amorphous HfO<sub>2</sub> surface at a coverage of 6.7 OH per nm², N atom (in C12H33HfN4; bonded to 2 C and Hf; one of 3 alike) of reacted Hf(NEtMe)4 (turned into C12H33HfN4 (with H from the slab, on O)), adsorbed at a surface density of 0.42 × 10¹⁴ per cm² by HSE06 ΔSCF on r²SCAN+rVV10 geometries (remark: not checked against measurements; one small patch, and a learned potential made the glass; other products may be lower) -> nitrogen 1s core-level shift (CLS) from the N site with 2 C and one Hf as nearest neighbours in an isolated Hf(NEtMe)4 molecule -1.23 eV
α-cristobalite SiO2(101) with 4.9 single silanols per nm², N atom (in a molecule with no bond to the surface; bonded to 2 C and W; accepting an H bond from O; one of 2 alike) of intact adsorbed W(NtBu)2(NMe2)2, coverage 0.61 per nm² by PBEsol ΔSCF on r²SCAN+rVV10 geometries (remark: not checked against measurements) -> N 1s binding energy shift with respect to N bonded to 2 C and W in gas-phase BTBMW 0.55 eV
Si<sub>3</sub>N<sub>4</sub>/GaN structure with polar interfaces, N atom (bonded to 1 H at 1.01 Å and 3 Ga at 1.95 to 1.97 Å; bonded to the added H; 6.2 Å into the GaN from the interface at the N face (000-1) of GaN) at interstitial H (charge +1; 5.2 Å into the GaN from the interface at the N face (000-1) of GaN) in a stack by PBEsol ΔSCF on HSE06 geometries (remark: atoms' shifts narrowly missed their lab check; one small model of the interface) -> ΔE<sub>B</sub>(N 1s) with respect to the mean E<sub>B</sub> inside the GaN without the defect 1.17 eV, initial-state part of ΔE<sub>B</sub>(N 1s) w.r.t. the mean E<sub>B</sub> of interior sites in GaN with the defect absent 0.82 eV, core-hole relaxation part of the N 1s chemical shift with respect to the mean line inside the defect-free GaN 0.35 eV